Simulation summary

| Crystal | Symmetry | Case | Functional | Remark | Result |
|---|---|---|---|---|---|
| hexagonal AgGdGe | P-62m | (10-10) facet, top layer a half layer of AgGdGe, then Ag | r²SCAN | - | local moment on the gadolinium atoms nearest the surface 7.05 μB |
| Mn3Co4Ga | I4/mmm | (101) surface, ending in half a plane of Ga over Co | r²SCAN | - | local moment on the manganese atoms nearest the surface 3.57 μB |
| orthorhombic MnTaP | Pnma | (112) facet, top layer MnP₂, then Ta | r²SCAN | - | local moment on the manganese atoms nearest the surface 3.05 μB |
| rhombohedral C₈H₂Mn₂O₆ | R-3 | (02-21) facet, top layer a half layer of O, then O, a half layer of O, C, H, Mn, HO, Mn, HC, O, C, C₂O₂, 2 C, MnC, C, O, CO, 2 C, 2 C, CO, O, C, MnC, 2 C, C₂O₂, C, O, HC, Mn, HO, Mn, H, C, 2 O, O, O, 2 O and C | r2SCAN+rVV10 | - | local moment on the manganese atoms nearest the surface 3.85 μB |
| Ba2V3O9 | P21 | (10-1) surface, ending in O (out of BaO) over Ba (out of BaO) and O | r²SCAN | - | local moment on the vanadium atoms nearest the surface 0.00 μB |
| tetragonal Au₂GdSi₂ | I4/mmm | (103) facet, top layer Au, then Si | r²SCAN | - | local moment on the gadolinium atoms nearest the surface 7.08 μB |
| tetragonal Co₂CaP₂ | I4/mmm | (001) facet, top layer a half layer of Ca, then P | r²SCAN | - | local moment on the cobalt atoms nearest the surface 0.70 μB |
| C8H8CoN4O2S2 | P21/c | (001) surface, ending in HO over H | r2SCAN+rVV10 | - | local moment on the cobalt atoms nearest the surface 2.40 μB |
| orthorhombic U₂MnN₃ | Immm | (001) facet, top layer N, then U | r²SCAN | - | local moment on the uranium atoms nearest the surface 1.89 μB; local moment on the manganese atoms nearest the surface 2.36 μB |
| B19 AuTi | - | (100) facet, top layer AuTi, then AuTi | r²SCAN | - | local moment on the titanium atoms nearest the surface 1.13 μB |
| orthorhombic FeNa₂KO₃ | Pnma | (001) facet, top layer 2 Na, then O | r2SCAN+U | - | local moment on the iron atoms nearest the surface 3.62 μB |
| Gd3CuO6 | P-1 | (1-10) surface, ending in O over O and O | r²SCAN | - | local moment on the gadolinium atoms nearest the surface 6.83 μB |
| orthorhombic Fe₂Zr₃Si₃ | Cmcm | (010) facet, top layer 2 Zr, then 2 Si | r²SCAN | - | local moment on the iron atoms nearest the surface 2.02 μB |
| hexagonal FeMnLa₃S₇ | P6₃ | (11-20) facet, top layer La, then LaS₂ | r²SCAN | - | local moment on the iron atoms nearest the surface 3.53 μB; local moment on the manganese atoms nearest the surface 4.20 μB |
| hexagonal YbB₂ | P6/mmm | (10-11) facet, top layer B, then Yb | r²SCAN | - | local moment on the ytterbium atoms nearest the surface 0.03 μB |
| trigonal RuBiSbO₆ | P-31c | (10-10) facet, top layer a half layer of Bi₂O₄, then RuSb | r²SCAN | - | local moment on the ruthenium atoms nearest the surface 0.38 μB |
| tetragonal CoMnHf₂ | P4/mmm | (102) facet, top layer CoMnHf2, then CoMnHf2 | r²SCAN | - | local moment on the manganese atoms nearest the surface 3.89 μB; local moment on the cobalt atoms nearest the surface 0.61 μB |
| Sr2IrO4 | I41/acd | (101) surface, ending in O over SrO and Ir | r²SCAN | - | local moment on the iridium atoms nearest the surface 0.56 μB |
| Co2Ir3 | R-3m | (01-12) surface, ending in half a plane of Ir over Co, Ir and Ir | r²SCAN | - | local moment on the cobalt atoms nearest the surface 2.15 μB |
| hcp Er | - | (0001) facet, top layer Er, then Er | r²SCAN | 4f moments left out | local moment on the erbium atoms nearest the surface 0.17 μB |
| Sc2Fe3Al | P63/mmc | (0001) surface, ending in half a plane of Al over Sc | r²SCAN | - | local moment on the iron atoms nearest the surface 2.56 μB |
| δ-Gd₂Si₂O₇ | Pnma | (210) facet, top layer O, then O | r²SCAN | - | local moment on the gadolinium atoms nearest the surface 6.81 μB |
| Fe2Ni | Cmcm | (010) surface, ending in FeNi over 2 Fe | r²SCAN | - | local moment on the iron atoms nearest the surface 3.21 μB; local moment on the nickel atoms nearest the surface 0.85 μB |
| scheelite VGdO₄ | - | (101) facet, top layer Gd, then O | r²SCAN | - | local moment on the gadolinium atoms nearest the surface 6.81 μB |
| hexagonal Ta₃FeS₆ | P6₃22 | (10-10) facet, top layer a half layer of Ta₂S₄, then FeTa₂S₄ | r²SCAN | - | local moment on the iron atoms nearest the surface 2.94 μB |
| orthorhombic CrN | Immm | (211) facet, top layer N, then Cr | r²SCAN | - | local moment on the chromium atoms nearest the surface 1.88 μB |
| PdScF6 | P-1 | (10-1) surface, ending in F over 2 F | r²SCAN | - | local moment on the palladium atoms nearest the surface 0.57 μB |
| trigonal Cr₅S₆ | - | (10-10) facet, top layer Cr₃S₄, then Cr₄S₄ | r²SCAN | - | local moment on the chromium atoms nearest the surface 3.14 μB |
| VWO4 | Cmmm | (100) surface, ending in O over VWO2 | r²SCAN | - | local moment on the vanadium atoms nearest the surface 1.00 μB |
| tetragonal Ni₈Co | I4/mmm | (301) facet, top layer Ni8Co, then Ni8Co | r²SCAN | - | local moment on the nickel atoms nearest the surface 0.85 μB; local moment on the cobalt atoms nearest the surface 2.06 μB |
| L21 AlZrCo₂ | - | (110) facet, top layer AlZrCo2, then AlZrCo2 | r²SCAN | - | local moment on the cobalt atoms nearest the surface 1.40 μB |
| Fe5Si | P-3m1 | (0001) surface, ending in half a plane of Si over Fe | r²SCAN | - | local moment on the iron atoms nearest the surface 2.92 μB |